First-principles data

compound & symmetry & system & theory & remark & result \\
\hline
unmodified nickel (111) & - & ordered monolayer of the phosphonic acid C11H25O4P (R-PO(OH)2 → RPO3H* + ½ H2, R = 11-hydroxyundecyl), grafting density 3.85 molecules/nm², 1 per simulation cell & optB88-vdW on rev-vdW-DF2 geometries & not checked against measurements; uncertain by about 0.2 μB & spin moment of the ferromagnetic slab after coating minus that before 0.2 μB per molecule \\
gaseous HfCl4(PH3) & - & name: tetrachloro(phosphine)hafnium & binary-encounter-Bethe (BEB) theory on G0W0 levels//ωB97X-D3(BJ) & not checked against measurements & Maxwell-averaged electron ionisation rate coefficient ⟨σv⟩ at Te = 2 eV 4.3e-16 m³/s; Maxwell-averaged electron ionisation rate coefficient ⟨σv⟩ at Te = 3 eV 4.2e-15 m³/s; Maxwell-averaged electron ionisation rate coefficient ⟨σv⟩ at Te = 5 eV 3.1e-14 m³/s; Maxwell-averaged electron ionisation rate coefficient ⟨σv⟩ at Te = 10 eV 1.6e-13 m³/s \\
amorphous In-Ga-Zn oxide (In:Ga:Zn = 2:2:1) & - & hydroxyl's O at interstitial H (charge +1) & HSE06 ΔSCF on r²SCAN geometries & a learned potential made the glass; without the cell's charged background, about 0.2 eV higher per unit of positive charge; some sites include a lasting rearrangement of the glass & O 1s ⟨ΔEb⟩ over 33 sites (zero at the mean O binding energy of the film without defects) 1.38 eV; O 1s core-level binding energy shift relative to the O average in the defect-free film (minimum over 33 sites) 0.31 eV; Eb(O 1s, highest of 33 sites) − Eb(O 1s, defect-free film mean) 2.29 eV \\
ZrO2/SiO2 on Si(001) & - & O atom (bonded to 2 Si at 1.59 to 1.67 Å with an angle of 139°; 3.5 Å from the defect's centre; 0.8 Å into the amorphous SiO2 from the Si/SiO2 interface at the channel's lower face) at a Si dangling bond (backed by three Si) (charge -1; 0.4 Å into the Si from the Si/SiO2 interface at the channel's lower face) in a stack & PBEsol ΔSCF on HSE06 geometries & atoms' shifts narrowly missed their lab check; one small model of the interface & O 1s CLS vs. the same atom with the defect absent -0.39 eV; initial-state contribution to the O 1s core-level shift relative to the same atom without the defect -0.37 eV; final-state contribution to the O 1s core-level shift relative to the same atom without the defect -0.02 eV \\
interstitial O atom close to the interface between SiO₂ and 4H-SiC(112̄0) & - & 0.6 Å from interface 1 in a-SiO₂, bonded to 2 Si for q = +2 and to 2 Si for q = -2 & r2SCAN & one site in one model; the defect moves or rebonds away from this site; the same calculation in HSE06 missed its lab check & Fermi level above the 4H-SiC VBM at which charge states +2 and 0 have equal formation energy 0.61 eV \\
orthorhombic Hf₀.₅Zr₀.₅O₂ sandwiched between two TiN(111) electrodes & - & interstitial O (2.6 Å into the electrode from the electrode's outer plane that the polarization points towards; nearest its centre are O at 0.0 Å, Ti at 1.9 Å and Ti at 1.9 Å) in a stack & PBEsol on r²SCAN geometries & atoms' shifts narrowly missed their lab check; one small model of the interface; a lower structure may be missing; the stack's own moments are left out & initial-state ΔBE(Ti 2p) due to the defect (avg. of 2 atoms, lower ΔBE of 2 site types 1.9 Å from defect center) -0.03 eV; defect-induced initial-state Ti 2p binding-energy shift for one atom 1.9 Å from the defect center (higher-valued of 2 site types at that distance) 0.10 eV; Ti 2p ΔBE due to the defect (initial state, single atom, r = 2.0 Å from the defect centre) 0.36 eV; defect-induced N 1s XPS binding energy shift in the initial-state approximation for the one atom of the lower-valued of 2 types located 2.2 Å from the center of the defect -0.78 eV; defect-induced ΔEB(N 1s) (initial state, averaged over 2 atoms 2.2 Å from the defect center, higher of 2 distinct values there) -0.38 eV; N 1s ΔBE due to the defect (initial state, single atom, r = 2.3 Å from the defect centre) -0.30 eV \\
PtAl2 & Fm-3m & Rh on Pt's site, rich limits set by the pure elements or spontaneous vacancies, ignoring other compounds & optB86b-vdW on r²SCAN geometries & not checked against measurements & heat of solution of bulk rhodium at the Pt-rich limit 0.71 eV; heat of solution of bulk rhodium at the Al-rich limit -1.95 eV \\
wurtzite AlN & P6₃mc & Y(Al)-Zr(Al) associate, charge -1, spin 1, about Cs symmetry, nucleus: Y with 5 N at 2.18 to 2.87 Å, part of the defect, 2.89 Å from the atom with the most spin & PBEsol on HSE06 geometries & sensitive to the k-mesh & local spin population from Voronoi analysis 0.332 electrons \\
tetragonal NbAl₃ & I4/mmm & Au(Al) defect, lowest-energy inequivalent site & optB86b-vdW on r²SCAN geometries & not checked against measurements & defect formation energy of dissolved Au, chemical potentials fixed by bulk Au and bulk Al 0.20 eV \\
cubic InP & F4̄3m & P(In)-V(In) associate, charge 0, spin 1/2, about Cs symmetry, nucleus: P with 3 In at 2.55 to 2.56 Å, with the most spin & HSE06 & a lower, rearranged state exists; the isotropic part lacks core polarization & eigenvalue of A(³¹P) closest to zero 46.6 MHz; intermediate-magnitude principal value of the ³¹P hyperfine tensor 47.1 MHz; largest-magnitude eigenvalue of A(³¹P) 763 MHz \\
subsurface H_i in Mo(111) & - & H coverage 9.7 atoms/nm² (5 per cell), most weakly bound atom at its most stable subsurface site within 2.15 Å of the surface, the rest staying adsorbed & rev-vdW-DF2 & this method missed its lab check on pure metals & relative energy vs. surface H 0.94 eV \\
first transition state in the aqueous cleavage of the Zr-O bond of Zr(OSiH3)2(OH)-OSiH3 (a cluster model of a silicate of Zr) by H3PO4 & - & 3 further explicit waters, etchant at 1 mol/L, a path on which the metal first binds the new group; at this point: Zr-O forms & B3LYP-D4/C-PCM & - & Zr-O bond distance (bond to the leaving group) 1.976 Å; magnitude of the unstable-mode frequency 110 cm-1; Zr-O distance (forming bond) 2.873 Å; ∠(forming bond, bond to LG) 75 deg \\
β-Si₃N₄ & - & Hf(Si)-Oᵢ associate, spin-polarized, total moment 1 μB at charge state -1 and 0 μB at charge state -2, not the lowest-energy structure but a metastable one at charge state -2 & r2SCAN & one charge is never the lowest (negative U) & configuration-coordinate difference ΔQ between the q = -1 and q = -2 equilibrium geometries 2.94 amu^½ Å; maximum atomic displacement between charge states -1 and -2 0.26 Å \\
amorphous In-Ga-Zn oxide (In:Ga:Zn = 10:1:1) & - & O atom (bonded to 3 In; 3.91 Å from the defect) at interstitial H (charge -1; as a hydroxyl; nearest metals Ga at 2.5 Å, In at 2.7 Å, In at 2.9 Å, In at 2.9 Å and In at 2.9 Å) & HSE06 on r²SCAN geometries & such values missed their lab check; a learned potential made the glass; metals trap two of the electrons, and in HSE06 such forms are almost never as stable as charge +1 & C_Q(¹⁷O) 4.95 MHz \\
unmodified aluminum (111) & - & ordered monolayer of the sulfonic acid C4H10O3S (R-SO3H → RSO3* + ½ H2, R = butyl), grafting density 4.15 molecules/nm², 2 per simulation cell & rev-vdW-DF2 & this kind of calculation missed its lab check; such tilts were far too large & mean chain tilt from the substrate normal 36.5 deg \\
adsorbed (CH₃)₂NNH₂ → adsorbed CH₃N(CH₂)NH₂ + adsorbed H on Ru(0001) bearing 1.9 adsorbed chd per nm² & - & 1.59 nm² cell, chd: 1,3-cyclohexadiene & rev-vdW-DF2 & this method missed its lab check on clean surfaces' barriers; any barrier to entering the layer is left out & apparent activation energy relative to the gas-phase reactant -0.75 eV \\
Nb at the coincidence interface of Cu(111) with Ti-terminated TiN(111) & - & one solute atom per 0.66 nm², matched at 4:3 surface cells, rotated by 30°, TiN strained by -2.4% and -2.4% & RPBE & the same calculation in r2SCAN missed its lab check; an idealized interface, with no sites tried inside the TiN; the conductor would break within itself first & effect of solute on work of separation, per solute atom, Rice-Wang (positive = cohesion-enhancing, negative = embrittling), TiN-side fracture surface carrying the solute 1.00 eV \\
quartz (SiO₂) & P3₂21 & C(O)-Kᵢ associate, spin-polarized, total moment 1 μB at charge state 0 and 0 μB at charge state -1 & r2SCAN & such barriers missed their lab check, and real ones can be far lower & classical thermal barrier for electron capture from the 1D configuration-coordinate model, starting charge state 0 0.91 eV; nonradiative electron capture barrier in the Marcus approximation, charge state 0 before capture 0.95 eV; Marcus barrier for hole capture in charge state -1 1.08 eV \\
a-InGaZnO (In:Ga:Zn = 2:1:2) & - & O atom (bonded to 1 In, 1 Ga and 1 Zn; to 2 In, 1 Ga and 1 Zn without the defect; 2.43 Å from the defect) at an O vacancy (charge 0; the missing O was bonded to 2 In and 1 Zn; nearest metals In at 1.9 Å, Zn at 2.3 Å, Zn at 2.6 Å, In at 2.7 Å and Zn at 3.2 Å) & LAK on r²SCAN geometries & such values missed their lab check; a learned potential made the glass; it may ionize in a larger cell & C_Q(¹⁷O) 3.84 MHz \\
short-circuited Mo(110)/ZrO₂(001)/Mo(110) capacitor with a polar Pca2_1 film & - & 8 cation planes thick, bcc Mo strained to fit the film, abrupt single-domain model, polarization counted from cubic fluorite, with 1/2 O added and 1/2 H added for each outermost cation at its top interface, at the bottom electrode & r²SCAN+rVV10 & this method missed its lab check; includes any change in the interface's bonding & ΔφBn on switching P from pointing toward the electrode to pointing away from it 0.04 eV; effective charge-screening length l_eff 0.003 Å \\
4H-SiC & - & Sc(Si)-V(C) associate, 4H polytype, charge 0, spin 1/2, on the hexagonal site of C and the quasi-cubic site of Si, about Cs symmetry, nucleus: Sc with 4 C at 2.13 to 2.91 Å, part of the defect, 2.84 Å from the atom with the most spin & DD-PBE0 on HSE06 geometries & - & local spin population from Voronoi analysis 0.158 electrons \\
two-HF pathway for Si–N cleavage of the silicon nitride model cluster Si(NH₂)₂(OH)-NH₂ in water & - & associative reaction path, 1 M etchant as a preformed complex, 3 added explicit waters & ωB97M-V/C-PCM//B3LYP-D4 & this method missed its lab check; ωB97M-V's Si-N barriers are far below those from measured etch rates & maximum Gibbs energy rise from the reactants or any minimum to a later transition state at 25 °C 43.8 kJ/mol; per-bond log10 TST rate (rate in s⁻¹) for 1 M preassociated etchant at T = 25 °C 5.1 \\
near-interface N vacancy in HfO₂/GaN(0001) & - & 1.5 Å into the GaN from interface 1, the Ga face, (0001), of GaN against HfO2, total charge +2, reaction: H in the N vacancy → the vacancy + H on a nearby anion & r2SCAN & one path at one site in one model; an end point may not be fully relaxed; the reactants have a lower arrangement; not checked against measurements & forward barrier height 1.91 eV \\
A-La₂O₃ & - & Si(La)-V(O) associate, charge +2, spin 1/2, on the O site with 6 La at a mean 2.73 Å, about Cs symmetry, nucleus: O with 1 Si at 1.65 Å and 3 La at 2.65 to 2.84 Å, 5.35 Å from the atom with the most spin, mean of 2 alike & r²SCAN on HSE06 geometries & in a test radical the isotropic part was over 25% off the all-electron value & Fermi contact hyperfine coupling a_iso of ¹⁷O -7.05 MHz; electron–nuclear dipolar coupling constant T for ¹⁷O (A∥ = A_iso + 2T) -1.45 MHz \\
amorphous HfO₂ with 6.7 F atoms/nm² & - & C atom (bonded to O and Mo; one of 6 alike) of intact adsorbed Mo(CO)6, surface coverage 0.84 nm⁻² & r²SCAN on r²SCAN+rVV10 geometries & one small patch, and a learned potential made the glass; the surface is metastable, as it has a lower form & Q_Bader of C (ground state) 0.92 e; Bader charge on C in the core-hole state, including the charge of the hole 0.40 e; change in adsorbate Bader electron population from the ground state to the core-hole state (overestimates electron transfer) 0.06; spread of the C 1s initial-state shifts across like atoms (highest minus lowest) 0.49 eV \\
interstitial H near the interface of SiO2 on relaxed Si0.25Ge0.75(001) & - & 1.2 Å into the amorphous SiO2 from interface 2, bonded to 1 Ge at charge +1, bonded to 1 Si at charge -1 & HISS & one site in one model; a metastable level in HSE06; its rebonding leaves an atom further out short of a bond; the same calculation in HSE06 missed its lab check & Et − Ev (+1/0), Si₀.₂₅Ge₀.₇₅ 0.39 eV \\
clean MgO(100) slab & - & N atom (bonded to C and W, and to Mg of the surface) of intact adsorbed W(NtBu)2(NMe2)2, surface coverage 0.57 nm⁻² & HSE06 ΔSCF on r²SCAN+rVV10 geometries & not checked against measurements & core-level N 1s binding-energy shift (relative to N bonded to C and W in gaseous W(NtBu)2(NMe2)2) -0.12 eV \\
second transition state of Si-O bond breaking during aqueous etching of SiO₂ with HF (modeled by the Si(OH)₃-OSi(OH)₃ cluster) & - & 2 further explicit waters, etchant at 1 mol/L, associative path; at this point: H transfer & B3LYP-D4/C-PCM & - & Si-O bond distance (bond to the leaving group) 1.840 Å; magnitude of the unstable-mode frequency 521 cm-1 \\
bare CoSi2(111), ending in a Si-Co-Si trilayer & - & Ti atom (in Br3Ti; bonded to 3 Br, and to 4 Si and 3 Co of the surface) of reacted TiBr4 (split into Br3Ti (on Co and Si) and Br (on Co and Si)), coverage 0.91 per nm² & r²SCAN on r²SCAN+rVV10 geometries & other products may be lower & Q_Bader of Ti (ground state) 1.57 e; Bader charge on Ti in the core-hole state, including the charge of the hole 1.18 e; change in adsorbate Bader electron population from the ground state to the core-hole state (overestimates electron transfer) 1.30 \\
clean Si₀.₅Ge₀.₅(100)-p(2×2) with buckled dimers & - & Cl atom (in Cl3Ti; bonded to Ti, and to Si of the surface; one of 2 alike) of reacted TiCl4 (split into Cl3Ti (on Ge and Si) and Cl (on Si)), surface coverage 0.82 nm⁻² & r²SCAN on r²SCAN+rVV10 geometries & one random arrangement of the alloy; other products may be lower & Q_Bader of Cl (ground state) -0.72 e; Bader charge on Cl in the core-hole state, including the charge of the hole -0.06 e; change in adsorbate Bader electron population from the ground state to the core-hole state (overestimates electron transfer) 0.29; spread of the Cl 2p3/2 initial-state shifts across like atoms (highest minus lowest) 0.07 eV \\
near-interface N_O in an a-Al₂O₃/a-InGa₃Zn₂O₈ stack & - & within a-Al₂O₃, 0.7 Å beyond interface 1, first shell of 3 Al & HSE06 & one site in one model; this method missed its lab check & 0/-1 CTL referenced to the VBM of amorphous InGa₃Zn₂O₈ 2.13 eV; conduction band minimum of amorphous InGa₃Zn₂O₈ minus the (0/-1) charge transition level 0.73 eV; 0/-1 CTL referenced to the VBM of amorphous Al₂O₃ 1.86 eV; conduction band minimum of amorphous Al₂O₃ minus the (0/-1) charge transition level 3.58 eV \\
[La(C₆H₄O₂)(OH)(H₂O)₄](aq) & - & distorted pentagonal bipyramidal, singlet, ligand bound by 2 phenolic O; ligand, in any protonation state: catecholate & ωB97M-V/SMD//B3LYP-D4 with no outer waters & - & highest occupied molecular orbital (HOMO) energy -7.114 eV; lowest unoccupied molecular orbital (LUMO) energy (state may be diffuse) 0.458 eV; continuum solvation energy -264.0 kJ/mol; dipole moment μ 16.63 D \\